Computed values

clean Cu(111), surface Cu atom (bonded to 9 Cu, and to C of the adsorbate; 0.1 Å above the adsorbate-free surface's top heavy atom; one of 2 alike) beside intact adsorbed C2H2, areal coverage of 1.14 per square nanometer | PBEsol ΔSCF on r2SCAN+rVV10 geometries | core-level Cu 2p3/2 binding energy (from the Fermi level, calibrated to one measured line): 932.78 eV | core-level Cu 2p3/2 binding-energy shift (relative to the substrate's own line): -0.03 eV